First-principles data

With optB88-vdW//rev-vdW-DF2, we obtain for CHCC(O)CCHCHC adsorbed on Ir(111) (remark: the same calculation in rev-vdW-DF2 missed its lab check) a reaction energy to form it from the gases CH₄, H₂O and H₂ of 7.79 eV.
With HSE06, we obtain for near-interface oxygen vacancy in a-SiO₂/a-InGaZnO₄ (distance to interface 2 = 5.3 Å, in a-InGaZnO₄, neighbors 2 × In, 2 × Zn, E_F − E_VBM(a-InGaZnO₄) = 0, μ from the O₂ molecule) (remark: one site in one model; not converged with the cell's size; a lower structure may be missing; not checked against measurements) a ΔH_f (q = +2) of -2.73 eV.
Calculations on N on O's site in amorphous Ga-Zn oxide (Ga:Zn = 5:1) (at an O site originally bonded to Ga at 1.81 Å, Ga at 1.87 Å, Ga at 1.96 Å, Fermi level at the conduction band minimum, against ½N2 and ½O2) with HSE06 (remark: a learned potential made the glass; not checked against measurements, and a related check on crystals missed; a single hole may be bound too weakly; one site in one model) yield a charged-state formation energy (q = 0) of 4.75 eV.
With r2SCAN, we obtain for interstitial O atom in the vicinity of the a-HfO₂/a-InGaZnO₄ interface (0.5 Å into the amorphous HfO2 from interface 1, bonded to 1 O + 1 Zn at charge +2, bonded to 1 Hf + 1 In + 1 Zn at charge -2, Fermi level at the VBM of amorphous InGaZnO4, against O2 molecules) (remark: one site in one model; not checked against measurements) a ΔH_f (q = 0) of 0.35 eV.
Calculations on substitutional Cl at the O site in a-InGaZnO with In:Ga:Zn = 2:1:1 (O site originally coordinated by two Zn (1.99, 2.02 Å) and two In (2.15, 2.17 Å), Fermi level at the CBM, relative to ½Cl₂ and ½O₂) with HISS (remark: a learned potential made the glass; not checked against measurements; one site in one model) yield a charged-state formation energy (q = +1) of 2.30 eV.
With r2SCAN, we obtain for fluorine interstitial in low-density a-InGaZnO₄ with a density of 5.53 g cm⁻³ (at a site where it rests at charge -1 as a fluoride ion, with F bonded to Zn at 1.99 Å, In at 2.22 Å, Zn at 2.25 Å, In at 2.52 Å, Fermi level at the conduction band minimum, against ½F2) (remark: a learned potential made the glass; not checked against measurements; one site in one model) a charged-state formation energy (q = -1) of -3.36 eV.
Calculations on Al(CH3CH(CH2)CH3) adsorbed on Al-terminated RuAl(100) with RPBE//rev-vdW-DF2 (remark: the same calculation in rev-vdW-DF2 missed its lab check) yield a formation energy referenced to solid Al and gas-phase CH₄ and H₂ of 3.97 eV.
Calculations on cyclo[CH(SiH)CHCHCHCH] adsorbed on Si-terminated TaSi2(10-12) with rev-vdW-DF2 (remark: this method missed its lab check) yield a reaction energy to form it from the gases SiH₄, CH₄ and H₂ of 4.35 eV.
With r2SCAN+rVV10//rev-vdW-DF2, we obtain for Ta((CH3)3CN)(NH) adsorbed on N-terminated ε-TaN(10-11) (remark: the same calculation in rev-vdW-DF2 missed its lab check) a ΔE_form (ref. Ta(s), CH₄(g), NH₃(g), H₂(g)) of 0.27 eV.
Calculations on O at an interstitial site in amorphous In-Ga oxide (In:Ga = 2:1 at. ratio) (at a site where it rests at charge 0 as a peroxide ion, with O bonded to Ga at 2.02 Å, Ga at 2.02 Å, In at 2.30 Å, and O bonded to In at 2.20 Å, In at 2.21 Å, Fermi level at the conduction band minimum, against ½O2) with HISS (remark: a learned potential made the glass; not checked against measurements, and a related check on crystals missed; a single hole may be bound too weakly; one site in one model) yield a charged-state formation energy (q = -1) of 0.21 eV.
Calculations on CH₃CHC(C)O_ads on molybdenum (321) with rev-vdW-DF2 (remark: this method missed its lab check) yield a reaction energy to form it from the gases CH₄, H₂O and H₂ of 2.16 eV.
Calculations on CH₃CO adsorbed on CoSi₂(110) exposing both Co and Si atoms with optB88-vdW//rev-vdW-DF2 (remark: the same calculation in rev-vdW-DF2 missed its lab check) yield a reaction energy to form it from the gases CH₄, H₂O and H₂ of 1.35 eV.
With RPBE//rev-vdW-DF2, we obtain for TiF adsorbed on Ti₅Si₃(0001) exposing both Si and Ti atoms (remark: the same calculation in rev-vdW-DF2 missed its lab check; its magnetic state may differ from rev-vdW-DF2's) a formation energy referenced to solid Ti and gas-phase HF and H₂ of -2.01 eV.
With optB88-vdW//rev-vdW-DF2, we obtain for CH₃CHC surface species on a Mo₃Si(110) slab with silicon termination (remark: the same calculation in rev-vdW-DF2 missed its lab check) a ΔE_f [CH₄(g)/H₂(g) reference] of 2.58 eV.
With r2SCAN+rVV10//rev-vdW-DF2, we obtain for SiHCH₃_ads on nickel (111) (remark: the same calculation in rev-vdW-DF2 missed its lab check) a reaction energy to form it from the gases CH₄, SiH₄ and H₂ of -1.39 eV.
With r2SCAN+rVV10//rev-vdW-DF2, we obtain for Al(CH₃)₃F surface species on an Al₃Ta(110) slab with aluminum termination (remark: the same calculation in rev-vdW-DF2 missed its lab check) a ΔE_form (ref. Al(s), CH₄(g), HF(g), H₂(g)) of -0.79 eV.
With HSE06, we obtain for the N dopant at the O site of amorphous In-Ga-O with cation ratio In:Ga = 1:1 (parent site O, CN = 4: Ga 2.02 Å, In 2.09 Å, In 2.17 Å, In 2.33 Å, Fermi level: CBM, references: ½N₂, ½O₂) (remark: a learned potential made the glass; not checked against measurements, and a related check on crystals missed; a single hole may be bound too weakly; one site in one model) a charged-state formation energy (q = 0) of 4.82 eV.
Calculations on cyclo[C(CH2CH3)CH2CHCHCHCH] adsorbed on Ru(10-15) with r2SCAN+rVV10//rev-vdW-DF2 (remark: the same calculation in rev-vdW-DF2 missed its lab check) yield a ΔE_f [CH₄(g)/H₂(g) reference] of 5.24 eV.
Calculations on Ti(N(CH3)2) adsorbed on Si/Ti-terminated C54-TiSi2(131) (axes a < b < c) with rev-vdW-DF2 (remark: this method missed its lab check) yield a ΔE_form (ref. Ti(s), CH₄(g), NH₃(g), H₂(g)) of 0.30 eV.
With optB88-vdW//rev-vdW-DF2, we obtain for CHCHCCCH adsorbed on NiSi(111) exposing both Ni and Si atoms (remark: the same calculation in rev-vdW-DF2 missed its lab check) a ΔE_f [CH₄(g)/H₂(g) reference] of 5.91 eV.
Calculations on interstitial O in amorphous Ga-Zn oxide (Ga:Zn = 1:1) (at a site where it rests at charge 0 as a peroxide ion, with O bonded to Ga at 1.88 Å, Zn at 1.99 Å, and O bonded to Zn at 1.98 Å, Zn at 1.98 Å, Fermi level at the conduction band minimum, against ½O2) with HSE06 (remark: a learned potential made the glass; not checked against measurements, and a related check on crystals missed; a single hole may be bound too weakly; one site in one model) yield a charged-state formation energy (q = -1) of 0.37 eV.
With RPBE//rev-vdW-DF2, we obtain for SiHOCH₃ surface species on a NbSi₂(101̄2) slab with silicon termination (remark: the same calculation in rev-vdW-DF2 missed its lab check; the surface itself rearranges) a formation energy (gas-phase reference states: CH₄, H₂O, SiH₄, H₂) of 0.36 eV.
With HSE06 (relaxed in HSE06), we obtain for one added water molecule (whole or as two hydroxyls) in amorphous In-Ga oxide (In:Ga = 1:2) (at a site beside a void where it rests at charge 0 as two hydroxyls, with O bonded to Ga at 1.97 Å, In at 2.20 Å, In at 2.64 Å, and O bonded to Ga at 1.90 Å, Ga at 1.97 Å, Fermi level at the conduction band minimum, against water vapour) (remark: a learned potential made the glass; not checked against measurements, and a related check on crystals missed; without dispersion; one site in one model) a charged-state formation energy (q = 0) of -0.79 eV.
Calculations on cyclo[C(O)CCHCHCCHCHCH₂]* on Rh(211) with RPBE//rev-vdW-DF2 (remark: the same calculation in rev-vdW-DF2 missed its lab check) yield a reaction energy to form it from the gases H₂O, CH₄ and H₂ of 11.68 eV.